Simulation summary

Crystal; Method; Remark; Reaction enthalpy at 298 K [kJ/mol]
gas-phase reaction Hf(N(CH3)2)3Cp → HfH(N(CH3)2)2Cp + CH3NCH2; optB88-vdW//PBE0-D3(BJ); not checked against measurements; 175.7
metathesis reaction AlF₃ + AlH(CH₃)₂ → AlHF₂ + Al(CH₃)₂F in the gas phase; PBE0-D3(BJ)//ωB97X-D3(BJ); not checked against measurements; -31.5